- IrNiSi2 in Pmn2_1: DFT (PBE) mean atomic volume 13.5 Å^3/atom
- L12 Ni3Pd in Pm-3m: MEAM (force field) transverse acoustic velocity vT in polycrystalline form 2.846 km/s, θD from the mean sound velocity 413.0 K
- LiBiPb2O6 in R3, zirconium atom occupying a lead lattice site (Zr_Pb) (site 2 of 2), on 1 of 6 sublattice sites: DFT (PBEsol) substitution energy E_sub -7.51 eV
- ScNbC2 in R-3m, (10-10)-oriented surface, t_film = 3.7 Å: DFT (PBEsol) avg. NN distance rNN 2.109 Å, height difference between the highest and lowest nuclei in the film 2.463 Å, closest atom–atom distance 2.044 Å
- GeSi2 in P3m1, (11-20)-oriented surface, hydrogen-terminated film, 7.9 Å thick: r2SCAN meta-GGA (remark: doubtful: it includes the strain energy of another functional's geometry) γ (relative to bulk and molecular H2) 0.192 J/m^2
- Sr3CaCd4Br16, two-dimensional structure: HSE06 hybrid DFT conduction band minimum below the vacuum level 3.78 eV
- W2Mo2Se7Te in Pm, sheet, 1 layer: GLLB-SC calculated VBM–CBM gap 2.08 eV
- MoTaS3Se in P3m1, As substituting for Se, 1 in 4: r2SCAN+rVV10 (remark: doubtful: it includes the strain energy of another functional's geometry) substitution energy E_sub 1.66 eV
- calcite-type gallium borate in R-3c, #167, zinc incorporated on the boron sublattice, 1 in every 8 substituted: DFT (PBEsol) substitution energy E_sub 6.20 eV
- TiAl3-type Pd3In in I4/mmm, (100)-oriented surface, t_film = 4.1 Å: DFT (PBEsol) avg. NN distance rNN 2.701 Å, height difference between the highest and lowest nuclei in the film 1.985 Å, closest atom–atom distance 2.691 Å
- Ti2CoNi3Si6 in Amm2: DFT (PBEsol) (remark: doubtful: the average over energy may be far from the value at the Fermi level itself, and can even change the other way) electronic DOS in a window of about ±0.4 eV centered on the Fermi energy 0.335 states/eV per atom
- MnMoO4 (manganese molybdate) in P2/c, niobium atom occupying a molybdenum lattice site (Nb_Mo), on 1 of 4 sublattice sites: PBE+U (remark: not the ground state; doubtful) cell spin magnetic moment 15 μ_B